Q: What does r2SCAN+D3(BJ)-ATM give for neutral C at an interstitial site (C_i) in Au8CuSn2 (Immm, No. 71) (33 atoms/cell)?
A: The density of states within about 0.4 eV of the Fermi energy is 0.289 states/eV per atom.

Q: What does WC give for PtPb2 (I4/mcm, No. 140)?
A: The density of states within about 0.4 eV of the Fermi energy is 0.497 states/eV per atom.

Task: estimate the HSE06 hybrid DFT result for V4PdS8 (I-4m2, No. 119).
Answer: density of states within about 0.4 eV of the Fermi energy 0.614 states/eV per atom

Q: What does r2SCAN+D3(BJ) give for a neutral S-on-Te antisite defect (S_Te) in MoVS3Te (P-6m2, No. 187) (36 atoms/cell)?
A: The density of states within about 0.4 eV of the Fermi energy is 0.316 states/eV per atom, the spin polarisation near the Fermi level is -25.19 %, the total magnetic moment per cell is 5.787 μ_B and the highest spin magnetic moment among all atomic sites is 1.009 μ_B.

Task: estimate the r2SCAN meta-GGA result for a neutral Pd-on-Cu antisite defect (Pd_Cu) in Hf4PdCu (P4/mmm, No. 123) (54 atoms/cell).
Answer: density of states within about 0.4 eV of the Fermi energy 0.635 states/eV per atom

Q: What does r2SCAN+SOC give for a Sn-for-Ge substitution (Sn_Ge) in Ti4GeN3 (P63/mmc, No. 194) (25% Sn-doped)?
A: The density of states within about 0.4 eV of the Fermi energy is 0.459 states/eV per atom.

Q: What does DFT (PBEsol) give for a neutral Mn self-interstitial (Mn_i) in La2Zn3MnGe4 (P-4m2, No. 115) (30 atoms/cell)?
A: The density of states within about 0.4 eV of the Fermi energy is 0.449 states/eV per atom, the spin polarisation near the Fermi level is -25.08 %, the total magnetic moment per cell is 9.67 μ_B and the highest spin magnetic moment among all atomic sites is 3.212 μ_B.

Task: estimate the HSE06 hybrid DFT result for Ag substituting for Mg in Ba2MgAl7 (P-4m2) (1 in 4).
Answer: density of states within about 0.4 eV of the Fermi energy 0.248 states/eV per atom

Q: What does r2SCAN meta-GGA give for a neutral Pd-on-Sn antisite defect (Pd_Sn) in Pd5SnGe (P4/mmm, No. 123) (28 atoms/cell)?
A: The density of states within about 0.4 eV of the Fermi energy is 0.365 states/eV per atom.

Task: estimate the HSE06 hybrid DFT result for a Cu-for-Ru substitution (Cu_Ru) in Nb6RuAu (Pm-3, No. 200) (site fraction 1/4).
Answer: density of states within about 0.4 eV of the Fermi energy 0.690 states/eV per atom

Task: estimate the DFT-LDA result for a neutral Sn vacancy in UNi2Sn (Fm-3m) (32-atom cell).
Answer: density of states within about 0.4 eV of the Fermi energy 1.786 states/eV per atom, spin polarisation near the Fermi level 17.91 %, total magnetic moment per cell 4.043 μ_B and highest spin magnetic moment among all atomic sites 0.950 μ_B

Q: What does DFT (PBEsol) give for a neutral Au vacancy (V_Au) in MnRh4AuGa2 (P4/mmm, No. 123) (32 atoms/cell)?
A: The density of states within about 0.4 eV of the Fermi energy is 0.733 states/eV per atom, the spin polarisation near the Fermi level is 32.06 %, the total magnetic moment per cell is 10.75 μ_B and the highest spin magnetic moment among all atomic sites is 2.866 μ_B.